Computed values

rhombohedral Cu3InSnBi (space group R3, #146) / r2SCAN meta-GGA / mass per unit volume 8.805 g/cm^3 / mean nearest-neighbour distance 2.666 Å / a-axis length 6.144 Å / lattice parameter c 10.96 Å / ⟨d⟩ from the Cu site to its 8 NNs 2.754 Å
SrScFe4Ge4 (space group C2/m) / DFT (PBEsol) / mass per unit volume 6.831 g/cm^3 / mean nearest-neighbour distance 2.448 Å / a-axis length 11.08 Å / unit-cell parameter b 3.903 Å / lattice parameter c 7.737 Å / β (conventional cell) 110.0 °
monoclinic NaTlAs (space group C2/m, #12) / r2SCAN meta-GGA / mass per unit volume 6.352 g/cm^3 / mean nearest-neighbour distance 2.856 Å / a-axis length 11.20 Å / unit-cell parameter b 4.570 Å / lattice parameter c 7.572 Å / β (conventional cell) 125.3 °
hexagonal Sc6Bi2P (space group P-62m, #189) / r2SCAN meta-GGA / mass per unit volume 5.906 g/cm^3 / mean nearest-neighbour distance 2.851 Å / a-axis length 7.699 Å / lattice parameter c 3.936 Å / avg. 1NN shell distance (Sc site) 3.068 Å
tetragonal zirconium nitride iodide (space group P4/nmm, #129) / rev-vdW-DF2 / mass per unit volume 5.847 g/cm^3 / mean nearest-neighbour distance 2.533 Å / a-axis length 3.792 Å / lattice parameter c 9.169 Å / ⟨d⟩ from the Zr site to its 4 NNs 2.132 Å; vs experimental value: ZrNI (FeOCl type, Pmmn): density 5.31 g/cm³ (X-ray density, X-ray powder diffraction)
Mg4ZnS5 (space group R3m) / DFT (PBEsol) / mass per unit volume 2.455 g/cm^3 / mean nearest-neighbour distance 2.405 Å / a-axis length 3.948 Å / lattice parameter c 48.53 Å / ⟨d⟩ from the S site to its 4 NNs 2.421 Å
tetragonal SrAu4As4 (space group I4/m, #87) / r2SCAN meta-GGA / mass per unit volume 9.379 g/cm^3 / mean nearest-neighbour distance 2.567 Å / a-axis length 9.096 Å / lattice parameter c 5.029 Å / ⟨d⟩ from the As site to its 4 NNs 2.578 Å
WC-type niobium nitride (space group P-6m2, #187), under 1.5 GPa / r2SCAN meta-GGA / mass per unit volume 8.211 g/cm^3 / mean nearest-neighbour distance 2.227 Å / d_min(Nb–any atom) 2.227 Å; vs experimental value: NbN (B1 (NaCl), Fm-3m) at ambient pressure: density 8.43 g/cm³
La5Pb4 (space group C2/m) / r2SCAN meta-GGA / mass per unit volume 8.189 g/cm^3 / mean nearest-neighbour distance 3.267 Å / a-axis length 12.20 Å / unit-cell parameter b 4.867 Å / lattice parameter c 11.35 Å / β (conventional cell) 113.6 °
rhombohedral SnGeBi4Se8 (space group R3m, #160) / DFT (PBEsol) / mass per unit volume 6.356 g/cm^3 / mean nearest-neighbour distance 2.776 Å / a-axis length 8.504 Å / lattice parameter c 20.76 Å / avg. 1NN shell distance (Bi site) 2.912 Å
orthorhombic Ti3Ir2NiPb2Si (space group Amm2, #38) / r2SCAN meta-GGA / mass per unit volume 11.08 g/cm^3 / mean nearest-neighbour distance 2.521 Å / a-axis length 3.445 Å / unit-cell parameter b 12.67 Å / lattice parameter c 7.064 Å / ⟨d⟩ from the Pb site to its 12 NNs 3.043 Å
Cs2Li4Ac2BiSb3 (space group Cm) / HSE06 hybrid DFT / mass per unit volume 5.364 g/cm^3 / mean nearest-neighbour distance 3.098 Å / a-axis length 21.67 Å / unit-cell parameter b 4.866 Å / lattice parameter c 8.424 Å / β (conventional cell) 112.9 °
Cr2Pt3 (space group I4/mmm) / DFT (PBEsol) / mass per unit volume 16.96 g/cm^3 / mean nearest-neighbour distance 2.590 Å / a-axis length 2.664 Å / lattice parameter c 19.01 Å / ⟨d⟩ from the Pt site to its 12 NNs 2.699 Å
orthorhombic Sr3C (space group Cmme, #67) / r2SCAN meta-GGA / mass per unit volume 3.083 g/cm^3 / mean nearest-neighbour distance 2.932 Å / a-axis length 6.846 Å / unit-cell parameter b 21.81 Å / lattice parameter c 3.966 Å / avg. 1NN shell distance (Sr site) 3.707 Å
rhombohedral Ga5In2P4Sb3 (space group R3m, #160) / r2SCAN meta-GGA / mass per unit volume 4.977 g/cm^3 / mean nearest-neighbour distance 2.485 Å / a-axis length 4.138 Å / lattice parameter c 72.04 Å / ⟨d⟩ from the In site to its 4 NNs 2.701 Å
orthorhombic Mo3Co3Ru2 (space group Pmm2, #25) / DFT (PBEsol) / mass per unit volume 10.49 g/cm^3 / mean nearest-neighbour distance 2.407 Å / a-axis length 4.663 Å / unit-cell parameter b 4.814 Å / lattice parameter c 4.700 Å / ⟨d⟩ from the Ru site to its 12 NNs 2.642 Å
cubic palladium monotelluride (space group Fm-3m, #225), (001) biaxial strain, ε = +1% / r2SCAN meta-GGA / mass per unit volume 8.857 g/cm^3 / mean nearest-neighbour distance 2.772 Å / shortest Pd nearest-neighbour distance 2.772 Å / maximum first-shell bond length around palladium 2.813 Å / (001) out-of-plane strain -0.474 %; vs experimental value: unstrained PdTe (kotulskite, nickeline type, P63/mmc): density 9.18 g/cm³
Nb7Ni (space group I4/mmm) / r2SCAN meta-GGA / mass per unit volume 8.602 g/cm^3 / mean nearest-neighbour distance 2.795 Å / a-axis length 4.580 Å / lattice parameter c 13.05 Å / avg. 1NN shell distance (Nb site) 2.984 Å
tetragonal YNi2Ge2 (space group P4/nmm, #129) / r2SCAN meta-GGA / mass per unit volume 7.415 g/cm^3 / mean nearest-neighbour distance 2.502 Å / a-axis length 4.047 Å / lattice parameter c 9.616 Å / avg. 1NN shell distance (Ni site) 2.366 Å
monoclinic In2SnCl4 (space group C2/m, #12) / DFT (PBEsol) / mass per unit volume 3.523 g/cm^3 / mean nearest-neighbour distance 2.863 Å / a-axis length 15.69 Å / unit-cell parameter b 4.083 Å / lattice parameter c 8.421 Å / β (conventional cell) 121.1 °
tetragonal Nb3Al4 (space group I4/mmm, #139) / r2SCAN meta-GGA / mass per unit volume 5.447 g/cm^3 / mean nearest-neighbour distance 2.755 Å / a-axis length 3.292 Å / lattice parameter c 21.76 Å / ⟨d⟩ from the Nb site to its 14 NNs 2.979 Å
NbMnGa (space group I4mm) / DFT (PBEsol) / mass per unit volume 8.572 g/cm^3 / mean nearest-neighbour distance 2.566 Å / a-axis length 3.065 Å / lattice parameter c 8.972 Å / ⟨d⟩ from the Nb site to its 14 NNs 2.821 Å
tetragonal Ba5As2OSe (space group P4/mmm, #123) / HSE06 hybrid DFT / mass per unit volume 4.984 g/cm^3 / mean nearest-neighbour distance 3.026 Å / a-axis length 5.059 Å / lattice parameter c 12.13 Å / ⟨d⟩ from the As site to its 9 NNs 3.573 Å
triclinic C4H5AsO4S (space group P-1, #2) / rVV10 / mass per unit volume 2.082 g/cm^3 / mean nearest-neighbour distance 1.282 Å / a-axis length 6.386 Å / lattice parameter c 8.802 Å / avg. 1NN shell distance (As site) 1.538 Å
tetragonal TiMnIrNi (space group P42/mmc, #131) / r2SCAN meta-GGA / mass per unit volume 10.85 g/cm^3 / mean nearest-neighbour distance 2.630 Å / a-axis length 3.944 Å / lattice parameter c 6.960 Å / ⟨d⟩ from the Ni site to its 8 NNs 2.630 Å
hexagonal HfPdNiAl (space group P-6m2, #187) / r2SCAN meta-GGA / mass per unit volume 9.924 g/cm^3 / mean nearest-neighbour distance 2.558 Å / a-axis length 4.152 Å / lattice parameter c 8.308 Å / d_min(Pd–any atom) 2.542 Å
orthorhombic Ag2CdGeS2Se2 (space group Fmm2, #42) / HSE06 hybrid DFT / mass per unit volume 5.190 g/cm^3 / mean nearest-neighbour distance 2.395 Å / a-axis length 8.041 Å / unit-cell parameter b 8.255 Å / lattice parameter c 12.01 Å / ⟨d⟩ from the Cd site to its 4 NNs 2.631 Å
monoclinic Ba2Au6MgTl5 (space group Pm, #6) / r2SCAN meta-GGA / mass per unit volume 11.46 g/cm^3 / mean nearest-neighbour distance 2.922 Å / a-axis length 8.265 Å / unit-cell parameter b 4.695 Å / lattice parameter c 9.344 Å / β (conventional cell) 90.16 °
TeAsCl (space group C2/m) / HSE06+D3 / mass per unit volume 4.870 g/cm^3 / mean nearest-neighbour distance 2.675 Å / a-axis length 13.08 Å / unit-cell parameter b 3.872 Å / lattice parameter c 8.428 Å / β (conventional cell) 130.5 °
orthorhombic BaMgAu2Zn (space group F222, #22), ordered variant in F222 / r2SCAN meta-GGA / mass per unit volume 8.626 g/cm^3 / mean nearest-neighbour distance 2.836 Å / a-axis length 6.194 Å / unit-cell parameter b 12.31 Å / lattice parameter c 18.80 Å
cubic SnTiH6 (space group Fm-3m, #225) / r2SCAN meta-GGA / mass per unit volume 2.753 g/cm^3 / mean nearest-neighbour distance 1.842 Å / a-axis length 7.468 Å / avg. 1NN shell distance (H site) 1.834 Å
monoclinic PdWS2Se2 (space group C2/m, #12) / r²SCAN+rVV10 / mass per unit volume 7.118 g/cm^3 / mean nearest-neighbour distance 2.447 Å / a-axis length 12.72 Å / unit-cell parameter b 3.393 Å / lattice parameter c 6.300 Å / β (conventional cell) 118.5 °